Within r2SCAN with HSE06 band edges, O vacancy in Na4Pt3TiO8 (C2/m) (site 8j at 0.04 0.26 0.32, in the growth that favours it most) (remark: further charges may be stable) is found to have a formation energy with Fermi level in mid gap of 1.55 eV. Within r2SCAN+rVV10 with HSE06 band edges, a bromine atom occupying a selenium lattice site (Br_{Se}) in 1T-HfSe2 (P-3m1, #164) is found to have a transition level above valence band (+1/0) of 1.14 eV and a transition level below conduction band (+1/0) of 0.01 eV. orthorhombic B2Os2Th (001) (Fddd, #70) (outermost layer Os, subsurface ThB2) was studied in DFT (r2SCAN), where its surface energy equals 2.41 J/m2. Within DFT (r2SCAN), a neutral Pd vacancy in MnPdGe (P-62m) (Pd-rich) is found to have a unrelaxed formation energy of 1.68 eV and a change of net moment of 1.1 μB.